DFT (PBEsol) predicts that the complex formed by N at an interstitial site and a vacancy on the Al sublattice (Nᵢ–V_{Al}) in orthorhombic AlHf (space group Cmcm) (in a hole beside the vacant site) (remark: not checked against measurements; a lower pair with a displaced host atom isn't counted) has a formation energy relative to that of N's most stable site (extreme Hf-rich limit, where a native defect costs no energy) of 1.04 eV, a formation energy relative to that of N's most stable site (extreme Al-rich limit, where a native defect costs no energy) of 2.20 eV and a formation energy relative to that of N's most stable site (chemical potentials midway between their two extremes) of 1.62 eV.